{"compound": "FeB-type NiY(0 1 0)", "system": "thickness t = 4.1 Å", "method": "PBEsol", "remark": "doubtful", "electron work function [eV]": 3.22}
{"compound": "LiH", "space_group": "Fm-3m", "system": "(001) surface, 22.1 Å film", "method": "r2SCAN", "remark": "doubtful", "shortest nearest-neighbor distance [Å]": 1.960}
{"compound": "In4GaBi5", "space_group": "I-4m2", "system": "(100) surface, 7.2 Å film", "method": "PBE", "remark": "doubtful", "N(E) within ~0.2 eV of EF [states/eV per atom]": 0.142}
{"compound": "FeCo(112̄0)", "space_group": "P6̄m2", "system": "thickness t = 7.4 Å", "method": "PBE", "remark": "doubtful", "electron work function [eV]": 4.52}
{"compound": "rutile TiO₂(1 0 0)", "space_group": "P4₂/mnm", "system": "thickness t = 11.5 Å", "method": "LDA", "theoretical energy gap [eV]": 2.02, "measured": "bulk TiO2 (rutile, P42/mnm): band gap 3.0 eV (bulk)"}
{"compound": "Sb2Te3", "space_group": "R-3m", "system": "sheet, 3 layers", "method": "HSE06", "theoretical energy gap [eV]": 0.43, "measured": "bulk Sb2Te3 (R-3m): band gap 0.3 eV (300 K)"}
{"compound": "Mo₂Nb", "space_group": "P3̄m1", "method": "SevenNet-0 (machine-learned potential)", "VRH shear modulus G [GPa]": 43.78, "Young's modulus (Voigt–Reuss–Hill average) [GPa]": 123.7, "elastic modulus C11 [GPa]": 299.3, "elastic modulus C12 [GPa]": 215.2, "elastic modulus C13 [GPa]": 195.3, "elastic modulus C33 [GPa]": 314.9}
{"compound": "Mg₂AsCl(112̄0)", "space_group": "R3m", "system": "thickness t = 6.5 Å", "method": "RPBE", "valence band maximum below the vacuum level [eV]": 4.55}
{"compound": "LiSi2N3", "space_group": "Cmc21", "system": "(110) surface, 4.6 Å film", "method": "HSE06@PBE", "valence band maximum below the vacuum level [eV]": 6.14}
{"compound": "TaAlCSi(112̄0)", "space_group": "R3m", "system": "thickness t = 7.6 Å", "method": "r2SCAN", "N(E) within ~0.2 eV of EF [states/eV per atom]": 0.183}
{"compound": "LiNS₃", "space_group": "R3̄c", "method": "revPBE+D3(BJ)", "N(E) within ~0.4 eV of EF [states/eV per atom]": 0.206}
{"compound": "PdPtTe₂S₂", "space_group": "Pm", "system": "neutral S_Te defect (9-fold site), 24-atom supercell, referenced to the pure elements", "method": "PW91", "remark": "doubtful: it includes the strain energy of another functional's geometry", "formation enthalpy [eV]": -0.33}